Calculated properties

diamond-cubic Ge (space group Fd-3m), Mg on Ge's site, charge -2 by HSE06 hybrid DFT -> direction-independent on-site spring constant k of magnesium 8.5 eV/Å²
cubic BAs (space group F-43m), Mg in an interstitial position (Mg_i), charge +2 by GGA-PBEsol (remark: from a small supercell, whose images affect the defect strongly) -> direction-independent on-site spring constant k of magnesium 15.9 eV/Å²
zinc-blende AlAs, substitutional Mg impurity at the Al site (Mg_Al), charge -1 by HSE06 hybrid DFT -> direction-independent on-site spring constant k of magnesium 7.2 eV/Å²
cubic AlSb, substitutional Mg impurity at the Al site (Mg_Al), charge -1 by GGA-PBEsol -> direction-independent on-site spring constant k of magnesium 5.7 eV/Å²
c-BN, Mg in an interstitial position (Mg_i), charge +2 by GGA-PBEsol (remark: from a small supercell, whose images affect the defect strongly) -> direction-independent on-site spring constant k of magnesium 47.8 eV/Å²
zinc-blende GeSi, substitutional Mg impurity at the Ge site (Mg_Ge), ordered model, charge -2 by GGA-PBEsol -> direction-independent on-site spring constant k of magnesium 8.4 eV/Å²
rutile SnO2, substitutional Mg impurity at the Sn site (Mg_Sn), charge -2 by HSE06 hybrid DFT -> smallest eigenvalue of the on-site force-constant matrix of Mg 7.8 eV/Å², Mg self-force constant in the principal direction of intermediate stiffness 8.9 eV/Å², on-site spring constant k_max of magnesium in the direction of greatest stiffness 12.8 eV/Å²
cubic diamond (C), substitutional Mg impurity (Mg_C), charge +1, 3 unpaired electrons by r2SCAN meta-GGA -> smallest eigenvalue of the on-site force-constant matrix of Mg 24.0 eV/Å², Mg self-force constant in the principal direction of intermediate stiffness 24.0 eV/Å², on-site spring constant k_max of magnesium in the direction of greatest stiffness 24.1 eV/Å²
rhombohedral ZnInGaO4 (space group R3m), substitutional Mg impurity at the Zn site (Mg_Zn), ordered model, neutral by GGA-PBEsol -> smallest eigenvalue of the on-site force-constant matrix of Mg 10.4 eV/Å², Mg self-force constant in the principal direction of intermediate stiffness 12.2 eV/Å², on-site spring constant k_max of magnesium in the direction of greatest stiffness 12.2 eV/Å²
zinc-blende GaAs, Mg in an interstitial position (Mg_i), charge +2 by HSE06 hybrid DFT -> direction-independent on-site spring constant k of magnesium 7.2 eV/Å²
wurtzite AlN, Mg in an interstitial position (Mg_i), charge +2 by GGA-PBEsol -> smallest eigenvalue of the on-site force-constant matrix of Mg 15.7 eV/Å², Mg self-force constant in the principal direction of intermediate stiffness 21.7 eV/Å², on-site spring constant k_max of magnesium in the direction of greatest stiffness 21.7 eV/Å²
zinc-blende GaP, Mg in an interstitial position (Mg_i), charge +2 by GGA-PBEsol -> direction-independent on-site spring constant k of magnesium 8.6 eV/Å²
beta-Si3N4, Mg in an interstitial position (Mg_i), charge +2 by HSE06 hybrid DFT (remark: rough, as an atom is too loosely held to be harmonic) -> smallest eigenvalue of the on-site force-constant matrix of Mg 1.9 eV/Å², Mg self-force constant in the principal direction of intermediate stiffness 6.9 eV/Å², on-site spring constant k_max of magnesium in the direction of greatest stiffness 6.9 eV/Å²
α-Al2O3 (space group R-3c), Mg on Al's site, charge -1 by GGA-PBEsol -> smallest eigenvalue of the on-site force-constant matrix of Mg 13.4 eV/Å², Mg self-force constant in the principal direction of intermediate stiffness 17.2 eV/Å², on-site spring constant k_max of magnesium in the direction of greatest stiffness 17.2 eV/Å²
β-Ga2O3, substitutional Mg impurity at the Ga site (Mg_Ga), octahedral Ga site, charge -1 by HSE06 hybrid DFT -> smallest eigenvalue of the on-site force-constant matrix of Mg 9.4 eV/Å², Mg self-force constant in the principal direction of intermediate stiffness 13.2 eV/Å², on-site spring constant k_max of magnesium in the direction of greatest stiffness 13.3 eV/Å²